Task: estimate the r2SCAN on HSE06 geometries result for the nitrogen–tin complex (N(i)–Sn(Si)) in diamond cubic Si (Fd-3m, No. 227) (charge 0, spin 1/2, about Cs symmetry, nucleus: Si with 1 N at 1.73 Å and 3 Si at 2.29 to 2.65 Å, with the most spin) (remark: sensitive to the k-mesh; the isotropic part lacks core polarization).
Answer: ²⁹Si Fermi contact term -203 MHz and axial spin-dipolar term b of the ²⁹Si A-tensor (A∥ = a_iso + 2b) -41.3 MHz